When CuAu₂In₄ (R3̄m) is calculated with AM05, the calculated VBM–CBM gap is 0.0 eV. When MgZn3Se4 (R3m) (on the lattice of CdZn3Se4) is calculated with r2SCAN+rVV10, the calculated VBM–CBM gap is 1.8 eV. When Ca₂GeO₄ (Pbam) (keeping the Ca₂SnO₄ lattice) is calculated with HSE, the calculated VBM–CBM gap is 4.0 eV. We ran HSE on Ti₆ZnGa (Pm3̄) and found that its calculated VBM–CBM gap is 0.0 eV. We ran GGA-PBEsol on HfNi₅ (Cmmm) ((100) plane strained biaxially by -1.5%) and found that its calculated VBM–CBM gap is 0.0 eV. When Fe3N2 (I4/mmm) (+0.75% uniaxial strain along [100]) is calculated with HSE (remark: not the ground state), the calculated VBM–CBM gap is 0.0 eV. When CdSc₄C₂S (P6̄m2) is calculated with r²SCAN, the calculated VBM–CBM gap is 0.0 eV. When Al₄PAsSb₂ (Cm) is calculated with r2SCAN+SOC, the calculated VBM–CBM gap is 0.7 eV.